Compound, Symmetry, Case, Method, Remark, Result
InYTe₂, R3m, fixed InBiTe₂ cell, PBEsol, -, calculated energy gap 0.00 eV
SrPbSO₆, P312, -, HSE06+BSE, -, lowest direct exciton binding energy 0.578 eV
MoIrPt8, P4/m, -, MACE-MPA-0 (machine-learned potential), -, polycrystalline transverse sound velocity 2.141 km/s; Debye temperature (elastic) 288.2 K
Nb₃Se₂Te₄, P3m1, -, r2SCAN+rVV10, -, volumetric mass density 6.650 g/cm3; ⟨dNN⟩ 2.736 Å; cell length a 3.601 Å; c lattice constant 21.06 Å; average nearest-neighbor distance at the 6-coordinate Nb site 2.737 Å
Al₃InGa₂As₂P₄, C2, -, r²SCAN, -, "hole effective mass (harmonic mean over directions) 0.280 mₑ; maximum zone-centre vibrational frequency of the computational cell 435.4 1/cm; energy of mixing ΔE_mix (reference states: In₂GaAsP₂ and Al₂GaAsP₂, both in space group I4̄m2) 3.232 meV atom⁻¹"
LuCu₄In, F4̄3m, +1.2% (001) biaxial strain, HSE06, -, density of states within about 0.2 eV of the Fermi energy 0.092 states/eV per atom; ΔE vs. the undeformed cell 2.301 meV atom⁻¹; mean in-plane stress σ∥ (positive = tensile) 2.015 GPa
ordered SnS₀.₂Te₀.₈, R3̄m, -, MACE-MPA-0 (machine-learned potential), -, second-order elastic constant C44 32.18 GPa; ν (Hill average) 0.285; longitudinal wave speed cL in a polycrystal 3.333 km/s; polycrystalline transverse sound velocity 1.827 km/s; Debye temperature (elastic) 193.0 K
ordered ZnSiPSb₀.₅As₀.₅, P1, -, MVS, -, conduction-band effective mass 0.31 mₑ
ordered Si₀.₅Ge₀.₂₅Sn₀.₂₅, P3m1, -, PBEsol, -, formation energy from the elements 0.11 eV per atom
CrPt₂, Immm, -, PBEsol, not the ground state; doubtful, lowest zone-centre optic mode frequency (negative when imaginary) 110.9 1/cm
Ge₃Si₄C₇, R3m, -, PBEsol, -, εs 10.8
Pb₂TiNbO₆, P4/mmm, -, HISS, -, lowest zone-centre optic mode frequency (negative when imaginary) -51.19 1/cm
Cd₃Mg₄S₆Se, R3m, -, LDA, -, conduction-band effective mass 0.17 mₑ
CdIn₄P₄Se, R3m, -, r2SCAN+rVV10, -, calculated direct band gap 0.893 eV
Ga₆AlBi₇, R3m, -, PBEsol, -, mean atomic volume 31.8 A^3/atom
Pd₄Ni, Fmmm, -, PET-OMat-S (machine-learned potential), -, mean atomic volume 14.5 A^3/atom
CsPb₂F₅, I4/mmm, "+1.6% strain along the [100] axis, no transverse cell relaxation", r2SCAN+rVV10+SOC, -, "ΔE vs. the undeformed cell 1.447 meV atom⁻¹; σ (uniaxial, tension positive) 1.556 GPa"
Ag₂PbSTe₂, Cmc2₁, fixed Ag₂GeSTe₂ cell, PBEsol, -, calculated energy gap 0.00 eV
TlPSSe₂, Immm, fixed CsPSSe₂ cell, PET-OMAD-S (machine-learned potential), -, lowest zone-centre optic mode frequency (negative when imaginary) -34.94 1/cm
WVSe3Te, P3m1, -, r2SCAN+D3(BJ), -, mean atomic volume 21.6 A^3/atom
zirconium ditelluride (ZrTe₂), R3̄m, under 3 GPa, HSE06+D3(BJ), without LO-TO splitting, highest optical phonon frequency at Γ 249 1/cm
CsSbO₂, C2/c, fixed RbSbO₂ cell, DD-PBE0, -, calculated direct band gap 4.105 eV
TiMnRhSn, F-43m, -, optB88-vdW, -, lowest zone-centre optic mode frequency (negative when imaginary) 202.6 1/cm
Be2SnGeP4, I-4, -1.5% biaxial strain in the (001) plane, PET-OMat-S+D3(BJ) (machine-learned potential), -, mean atomic volume 17.9 A^3/atom
InSb, P4/nmm, on the lattice of InBi, HSE06+D3(BJ), -, lowest zone-centre optic mode frequency (negative when imaginary) 45.09 1/cm
PbSi₄C₅, I4̄, -, WC, doubtful: it includes the strain energy of another functional's geometry, formation energy from the elements 0.15 eV per atom
ordered Mg₀.₅Zn₀.₅SiSb₂, I4̄, -, r²SCAN, -, hole effective mass (harmonic mean over directions) 0.150 mₑ
CeScSi, I4/mmm, -1% (001) biaxial strain, SevenNet-0 (machine-learned potential), -, lowest zone-centre optic mode frequency (negative when imaginary) 62.33 1/cm
Rb₂MnCl₅Br, I4mm, -, PBEsol+U, -, conduction-band effective mass 0.70 mₑ
gallium vanadate (GaVO₄), I4̄, under 6 GPa, PBEsol, without LO-TO splitting, highest optical phonon frequency at Γ 882 1/cm
Al₆P₅As, P4̄m2, [001] axis strained uniaxially by -0.8%, PBEsol, -, lowest zone-centre optic mode frequency (negative when imaginary) 76.79 1/cm; isotropic average of the lattice thermal conductivity tensor at 300 K 41.84 W/mK; κL perpendicular to c at 300 K 48.13 W/mK; c-axis lattice thermal conductivity at 300 K 29.26 W/mK; average lattice thermal conductivity of the isotopically pure crystal at 300 K 41.84 W/mK
HfPbO₄, I4̄m2, -, HSE06+BSE, -, real part of the complex refractive index at 589 nm with excitonic effects 2.401